BaMg2Si2 in I4/mmm was studied in r2SCAN meta-GGA (remark: metallic, and in good metals electrons carry most of the heat), where its Wiedemann–Franz electronic thermal conductivity at 300 K equals 11 W/m·K, its bulk-to-shear modulus ratio equals 1.18, its longitudinal sound velocity equals 5.80 km s⁻¹, its shear wave velocity equals 3.66 km s⁻¹, its mean acoustic wave velocity equals 4.03 km s⁻¹, its Debye temperature (ΘD) equals 417 K and its κL,min equals 0.88 W/m·K.
Cu6Au5Ge in Immm was studied in r2SCAN meta-GGA, where its g(EF) equals 0.27 per eV per atom.
PrRh2B2C in I4/mmm, no. 139 was studied in r2SCAN meta-GGA, where its mean Bader effective charge QB of Pr equals 1.78 e, its mean Bader effective charge QB of Rh equals -0.46 e, its mean Bader effective charge QB of B equals 0.75 e and its mean Bader effective charge QB of C equals -2.34 e.
Tl3Zn2F7 in I4/mmm, no. 139 was studied in r2SCAN meta-GGA, where its density-of-states mass of conduction electrons equals 2.3 mₑ, its conduction-band effective DOS at 300 K equals 8.5e+19 cm^-3, its energy separation to the next conduction band equals 0.05 eV, its effective hole mass equals 2.0 mₑ, its hole density-of-states effective mass equals 4.5 mₑ and its effective density of states at the valence band edge at 300 K equals 2.4e+20 cm^-3.
Within r2SCAN meta-GGA, La4IrPtAu2 in P2/m, no. 10 is found to have an interband ε2 at 3 eV of 9.8 and an interband ε2 at 5 eV of 7.4.
Within r2SCAN meta-GGA, CaAgZn in C2/m (remark: metallic, and in good metals electrons carry most of the heat) is found to have a bulk-to-shear modulus ratio of 3.02, a longitudinal sound velocity of 3.75 km s⁻¹, a shear wave velocity of 1.80 km s⁻¹, a mean acoustic wave velocity of 2.02 km s⁻¹, a Debye temperature (ΘD) of 215 K and a κL,min of 0.52 W/m·K.
Within r2SCAN meta-GGA, Co3Zn5 in Cmmm, no. 65 is found to have an atomic volume of 12.5 Å^3/atom.
Zr6MoBi2 in P-62m, no. 189 was studied in r2SCAN meta-GGA (remark: metallic, and in good metals electrons carry most of the heat), where its bulk-to-shear modulus ratio equals 2.41, its longitudinal sound velocity equals 4.38 km s⁻¹, its shear wave velocity equals 2.26 km s⁻¹, its mean acoustic wave velocity equals 2.53 km s⁻¹, its Debye temperature (ΘD) equals 266 K and its κL,min equals 0.62 W/m·K.
Within r2SCAN meta-GGA, MnPd2Ag in P4/mmm is found to have an average atomic basin volume of manganese from Bader analysis of 11.5 Å3, an average atomic basin volume of palladium from Bader analysis of 17.2 Å3 and an average atomic basin volume of silver from Bader analysis of 15.9 Å3.
Within r²SCAN+U, K2CuUCl8 in P2/m, no. 10 is found to have a mean Bader effective charge QB of K of 0.88 e, a mean Bader effective charge QB of Cu of 0.70 e, a mean Bader effective charge QB of U of 2.53 e and a mean Bader effective charge QB of Cl of -0.62 e.
Hf2CoAl3 in P6_3/mmc, no. 194 was studied in r2SCAN meta-GGA, where its R at λ = 450 nm equals 50 %, its R at λ = 550 nm equals 54 %, its R at λ = 633 nm equals 51 % and its R at λ = 650 nm equals 51 %.
Ca2ZnP2 in Cmc2_1, no. 36 was studied in r2SCAN meta-GGA, where its bandgap pressure coefficient αP equals -25.0 meV/GPa, its computed ∂Eg/∂(ln V) equals 1.43 eV, its computed dE_g^dir/d ln V equals 0.58 eV and its bulk modulus B equals 57.4 GPa.
Heusler ScPd2Sn in Fm-3m was studied in r2SCAN meta-GGA, where its g(EF) equals 0.42 per eV per atom.
Within r2SCAN meta-GGA, CuAuZn in I4mm is found to have a Re εr at 633 nm wavelength of -17 and an imaginary part of the dielectric constant at a wavelength of 633 nm of 5.7.
Within r2SCAN meta-GGA, SrBiO3 in C2/m is found to have a density-of-states mass of conduction electrons of 0.38 mₑ, a conduction-band effective DOS at 300 K of 6e+18 cm^-3, an energy separation to the next conduction band of 3.90 eV, an effective hole mass of 0.89 mₑ, a hole density-of-states effective mass of 2.5 mₑ and an effective density of states at the valence band edge at 300 K of 9.8e+19 cm^-3.
ZrFe2B2 in I4/mmm, no. 139 was studied in r2SCAN meta-GGA, where its ΔEf equals -0.55 eV per atom.